At the DFT-PBE level, CsKSnCl6 [F-43m, #216] (remark: doubtful: it includes the strain energy of another functional's geometry) shows an energy of mixing ΔE_mix (reference states: Cs2SnCl6 and K2SnCl6, both in space group Fm-3m) of 4.710 meV per atom.